Calculated properties

formula	system	theory	remark	result
surface step CH3C(CH)C(CH2)CH2* + O* → CH3C(C)C(CH2)CH2* + OH* on the (10-15) face of ruthenium	-	rev-vdW-DF2	-	C-H bond length in the transition state (breaking bond) 1.37 Å; d_TS(H-O), forming bond 1.32 Å; imaginary frequency of the transition state (magnitude, rigid slab) 1504 cm⁻¹; net Bader charge of the adsorbate at the transition state -1.40 e; ΔZPE‡ (forward) -0.16 eV
the reaction CH3C(C)CH2* → CH3C(C)CH* + H* on Ir(111)	-	rev-vdW-DF2	-	C-H bond length in the transition state (breaking bond) 1.46 Å; imaginary frequency of the transition state (magnitude, rigid slab) 752 cm⁻¹; net Bader charge of the adsorbate at the transition state -0.37 e; ΔZPE‡ (forward) -0.13 eV
CH3C(CH2)CH3* → CH3C(CH)CH3* + H* on Rh(111)	-	rev-vdW-DF2	-	C-H bond length in the transition state (breaking bond) 1.60 Å; imaginary frequency of the transition state (magnitude, rigid slab) 802 cm⁻¹; net Bader charge of the adsorbate at the transition state -0.14 e; ΔZPE‡ (forward) -0.14 eV
CH3CH2OH(ads) → CH3CHOH(ads) + H(ads) on Mo(110) at a Br precoverage of 5.3 nm⁻²	1.12 nm² cell	rev-vdW-DF2	the barrier may be too high, as the path starts above the reactants' lowest state; the layer rearranges into a higher form than its reference, and a lower one may exist	C-H bond length in the transition state (breaking bond) 1.51 Å; imaginary frequency of the transition state (magnitude, rigid slab) 996 cm⁻¹; net Bader charge of the adsorbate at the transition state -0.34 e; ΔZPE‡ (forward) -0.17 eV